We ran r²SCAN on Al2Sb3F15 (R3, no. 146) and found that its magnetic moment is 0.00 μB per atom.

When Sc2Ge5 (P-4m2, no. 115) is calculated with r²SCAN, the magnetic moment is 0.00 μB per atom.

When Cu2VO5 (C2/c, no. 15) is calculated with r²SCAN, the volume is 11.6 Å³ per atom.

When MnAl2VS5 (P2/m) is calculated with r²SCAN, the shear modulus is 20 GPa and the Young's modulus is 49 GPa.